formula	space group	theory	result
rhombohedral CsIn2NpI6	R3, no. 146	r2SCAN+rVV10	volume per atom 48 Å^3/atom
tetragonal HfCuP2	P4/nmm, no. 129	r²SCAN	Vzz at the Hf nucleus 1.70 ×10²¹ V/m²; Hf-site field-gradient asymmetry parameter 0.00; abs(CQ) for Hf 139 MHz; highest NQR transition frequency for Hf 29.8 MHz; Vzz at the Cu nucleus 0.60 ×10²¹ V/m²; Cu-site field-gradient asymmetry parameter 0.00
tetragonal Sr2Ir4Sn3Bi	P-4m2, no. 115	r²SCAN	σ_abs/V for a small spherical nanoparticle in water at λ = 400–700 nm 23 μm²/μm³; σ_abs/V for a small spherical nanoparticle in water at λ = 700–1350 nm 4.9 μm²/μm³
monoclinic LiSn2SbTe4	P2/m, no. 10	r2SCAN+rVV10	plasma frequency 1.78 eV; rms band velocity at the Fermi level 6.18 ×10⁵ m/s; ρλ 103 ×10⁻¹⁶ Ω m²; lowest plasma frequency ωp 1.13 eV; Drude plasma energy (maximum over directions) 2.10 eV; ρ × λ (best axis) 81.8 ×10⁻¹⁶ Ω m²